First-principles data

HSE06 run on V_O near the interface of orthorhombic Hf0.5Zr0.5O2 with its (100) face on amorphous SiO2, within orthorhombic-phase Hf0.5Zr0.5O2 at a distance of 3.0 Å from interface 1 (remark: one site in one model; shallow levels aren't counted; a nearby site is lower; a lower state of another sort isn't counted) finished: stable charge state (E_F at VBM of orthorhombic Hf0.5Zr0.5O2) = 2 e, stable charge q for E_F at the CBM of orthorhombic Hf0.5Zr0.5O2 = -2 e